DFT results

When Ag substituting for Ba in Ba2NbZrO6 (space group P4/mmm) (1 in 8) is calculated with PBE, the mean density of states in a window of roughly ±0.4 eV centred on EF is 0.173 states/eV per atom. When a tin substitutional on titanium in ZrTiN2 (space group R-3m) (1 in 7) is calculated with PBE, the mean density of states in a window of roughly ±0.4 eV centred on EF is 0.374 states/eV per atom. We ran MS2 on Ba2BiPbO6 (space group C2/m) and found that its mean density of states in a window of roughly ±0.4 eV centred on EF is 0.092 states/eV per atom and its enthalpy of mixing ΔH_mix from the C2/m end members BaBiO3 and BaPbO3 is -10.55 meV atom⁻¹. When MoWPt3Au3 (space group I4mm) is calculated with PBEsol, the mean density of states in a window of roughly ±0.4 eV centred on EF is 1.489 states/eV per atom. We ran PBEsol on a tin substitutional on arsenic in Ga3NPAs (space group P3m1) (1 in 4) and found that its mean density of states in a window of roughly ±0.4 eV centred on EF is 0.138 states/eV per atom. We ran LDA on a phosphorus substitutional on sulfur (next to 3 Sn) in TiSnS2Te2 (space group P3m1) (1 in 8) and found that its mean density of states in a window of roughly ±0.4 eV centred on EF is 0.395 states/eV per atom. Experiment gives MnCo2Si (Fm-3m) an ordered moment of 3.6 μB (L21, for Mn). When Heusler MnCo2Si is calculated with PBE, the mean density of states in a window of roughly ±0.4 eV centred on EF is 0.354 states/eV per atom, the near-EF spin polarization is 66.72 % and the largest on-site spin moment is 2.851 μ_B. When a neutral chlorine self-interstitial in ZrCl3 (space group P63/mcm) (24-atom cell) is calculated with rev-vdW-DF2 (remark: doubtful), the mean density of states in a window of roughly ±0.4 eV centred on EF is 0.139 states/eV per atom. We ran r²SCAN on Fe6PtPd (space group P4/mmm) and found that its mean density of states in a window of roughly ±0.4 eV centred on EF is 0.842 states/eV per atom, its near-EF spin polarization is -71.38 % and its largest on-site spin moment is 3.018 μ_B. When P substituting for S in TaMoSSe3 (space group P3m1) (1 in 4) is calculated with PBE+D3(BJ), the mean density of states in a window of roughly ±0.4 eV centred on EF is 0.386 states/eV per atom. When BaFe2S3 (space group Cmcm) is calculated with r²SCAN, the mean density of states in a window of roughly ±0.4 eV centred on EF is 0.483 states/eV per atom. We ran r²SCAN on Fe3Ir4In (space group Pmmm) and found that its mean density of states in a window of roughly ±0.4 eV centred on EF is 0.509 states/eV per atom, its near-EF spin polarization is -55.48 % and its largest on-site spin moment is 3.397 μ_B.